Calculated properties

At the HSE06 on r2SCAN geometries level, an O atom (neighbours Ga at 1.82 Å (which has 3 O), Ga at 1.89 Å (4 O), Zn at 2.18 Å (4 O); 2.22 Å from the defect) at an O vacancy holding one H (charge 0; as H on metal; the missing O was bonded to 1 In, 1 Ga and 1 Zn; nearest metals Zn at 1.7 Å, In at 2.0 Å, Ga at 2.4 Å, Ga at 3.4 Å and Ga at 3.6 Å) in a-InGaZnO4 obtained at a quenching rate of 3 K ps⁻¹ (remark: a learned potential made the glass; this form is never the stable one in HSE06) shows a Ns↑ − Ns↓ in the atom's PAW sphere of 0.004 electrons and a p contribution to the atom's net spin in its projector augmented-wave (PAW) sphere of 0.076 electrons.